Simulation summary

tetragonal CuAlBr4 (copper(I) tetrabromoaluminate) [No. 112] by DFT-r2SCAN → theoretical density 3.87 g/cm³, energy relative to the most stable decomposition products -33 meV per atom, cohesive energy per atom 3.12 eV per atom
hexagonal BaAg2Se2 [No. 194] by r²SCAN+rVV10 → theoretical density 6.48 g/cm³, energy relative to the most stable decomposition products 43 meV per atom, cohesive energy per atom 3.80 eV per atom